DFT results

We ran rev-vdW-DF2 on the reaction TaI* → Ta* + I* on N-terminated ε-TaN(10-11) and found that its r(Ta···I) of the scissile bond in the transition structure is 3.44 Å, its ν‡ (magnitude of the imaginary frequency, fixed slab) is 41 cm-1, its q_Bader(ads) at the TS is 0.39 e and its zero-point energy correction to the forward activation energy is -0.01 eV.

We ran rev-vdW-DF2 on dissociation of adsorbed TaI2 into TaI* and I* on Al-terminated Al3Ta(110) and found that its r(Ta···I) of the scissile bond in the transition structure is 4.68 Å, its ν‡ (magnitude of the imaginary frequency, fixed slab) is 19 cm-1, its q_Bader(ads) at the TS is -1.23 e and its zero-point energy correction to the forward activation energy is 0.00 eV.